Computed values

LDA gives monoclinic Mn2PbHgTe4 [C2/m] (cell parameters taken from HgPbZn2Te4) an electronic density of states near the Fermi level (within about 0.2 eV) of 0.452 states/eV per atom, a spin polarization ratio near the Fermi energy of 36.70 % and a largest on-site spin moment of 4.218 μB.
GGA-PBEsol predicts that rhombohedral Cu4AgIr2Ru [R-3m] has an electronic density of states near the Fermi level (within about 0.2 eV) of 1.183 states/eV per atom.
LDA predicts that orthorhombic GaMn5 [Cmmm] has an electronic density of states near the Fermi level (within about 0.2 eV) of 1.154 states/eV per atom, a spin polarization ratio near the Fermi energy of 36.71 % and a largest on-site spin moment of 2.422 μB.
rev-vdW-DF2 gives tetragonal PtCo4Mn3 [P-4m2] an electronic density of states near the Fermi level (within about 0.2 eV) of 1.921 states/eV per atom, a spin polarization ratio near the Fermi energy of 12.29 % and a largest on-site spin moment of 3.207 μB.